At the r²SCAN level, monoclinic Cr3FeCo4 (space group P21/m) shows a density of electronic states g(E) within roughly 0.4 eV on either side of the Fermi level of 0.978 states/eV per atom and an energy relative to the Fmm2 ordering of -0.395 meV per atom.
According to rev-vdW-DF2, trigonal TaW3S7Te (space group P3m1) (uniaxial strain ε = +3% along [11-20]) has a density of electronic states g(E) within roughly 0.4 eV on either side of the Fermi level of 0.213 states/eV per atom, an E_strain of 9.763 meV per atom and a stress along the uniaxial loading direction (positive for tension) of 5.332 GPa.
According to GGA-PBEsol, orthorhombic Zr8Zn4InGa3 (space group Immm) (-1.5% (010) biaxial strain) has a density of electronic states g(E) within roughly 0.4 eV on either side of the Fermi level of 0.703 states/eV per atom, an E_strain of 3.400 meV per atom and a half-trace of the in-plane stress tensor (compression negative) of -2.035 GPa.
At the HSE level, Mg3HfTi2Ni6 (space group Cmmm) shows a density of electronic states g(E) within roughly 0.4 eV on either side of the Fermi level of 0.511 states/eV per atom.
According to rVV10+SOC, trigonal NbVS2Se2 (space group P-3m1) (ferromagnetically ordered) has a density of electronic states g(E) within roughly 0.4 eV on either side of the Fermi level of 0.625 states/eV per atom, a largest local magnetic moment (spin contribution) of 0.804 Bohr magnetons and a maximum on-site orbital magnetic moment (absolute value) of 0.010 Bohr magnetons.
At the HSE03 level, orthorhombic Fe8Au (space group Immm) (nonmagnetic calculation) (remark: doubtful: the cells may differ in a second way, such as a distortion that only some of them made, so their differences needn't come from the stated change) shows a density of electronic states g(E) within roughly 0.4 eV on either side of the Fermi level of 1.066 states/eV per atom.
According to GGA-PBEsol, rhombohedral Mg4Cd3Se5Te2 (space group R3m) has a density of electronic states g(E) within roughly 0.4 eV on either side of the Fermi level of 0.112 states/eV per atom.
According to WC, orthorhombic VPd3 (space group Fmmm) (+2% (001) biaxial strain) has a density of electronic states g(E) within roughly 0.4 eV on either side of the Fermi level of 0.868 states/eV per atom and a largest local magnetic moment (spin contribution) of 0.887 Bohr magnetons.
At the r²SCAN level, hexagonal Sr3Ta2O3S4 (space group P63) (at the lattice parameters of Ba3Ta2O3S4) shows a density of electronic states g(E) within roughly 0.4 eV on either side of the Fermi level of 0.270 states/eV per atom.
At the mBEEF level, Ruddlesden–Popper Sr4Cr3O10 (remark: not the ground state; doubtful: the cell may not be fully relaxed) shows a density of electronic states g(E) within roughly 0.4 eV on either side of the Fermi level of 0.444 states/eV per atom and a largest local magnetic moment (spin contribution) of 2.170 Bohr magnetons.
According to MN15-L, trigonal Hf4ZrSe8Te2 (space group P3m1) has a density of electronic states g(E) within roughly 0.4 eV on either side of the Fermi level of 0.170 states/eV per atom.
At the GGA-PBEsol level, monoclinic Ca3MgGa16 (space group Pm) shows a density of electronic states g(E) within roughly 0.4 eV on either side of the Fermi level of 0.221 states/eV per atom.
According to r²SCAN, orthorhombic Ag2ScSbSe4 (space group Cmme) has a density of electronic states g(E) within roughly 0.4 eV on either side of the Fermi level of 0.130 states/eV per atom.
At the GGA-PBEsol level, Ag2CuSnTe4 (space group C2) shows a density of electronic states g(E) within roughly 0.4 eV on either side of the Fermi level of 0.441 states/eV per atom and an energy relative to the I-42m ordering of -7.515 meV per atom.
According to GGA-PBEsol, Pd2AgCu3 (space group I4/mmm) (I4/mmm order with 56% unlike pairs) has a density of electronic states g(E) within roughly 0.4 eV on either side of the Fermi level of 0.313 states/eV per atom and an energy relative to the P4/mmm ordering of -5.606 meV per atom.
At the BEEF-vdW level, Cd6STe5 (space group C2/m) shows a density of electronic states g(E) within roughly 0.4 eV on either side of the Fermi level of 0.364 states/eV per atom.